Calculated properties

bare Ge(100), with buckled dimers (p(2×2)) versus amorphous SiO2 with 4.1 OH per nm², initial uptake of GeCl4 with no inhibitor, precursor at 10 Pa | transition-state theory on rev-vdW-DF2//r2SCAN+rVV10 (no better than guessing on published processes) (remark: this method missed its lab check on sticking probabilities; first steps on ideal surfaces, not a film's selectivity; one patch of a glass that a learned potential made; the reference surface relaxed to a lower form; the slab has a lower form; this approach missed its lab check on selectivity; uptake on SiO2 may be too high) | log10 of the uptake-rate selectivity for bare Ge over SiO2 at 400 °C: 5.2 | log10 of the uptake-rate selectivity for bare Ge over SiO2 at 500 °C: 4.7 | log10 of the uptake-rate selectivity for bare Ge over SiO2 at 600 °C: 3.9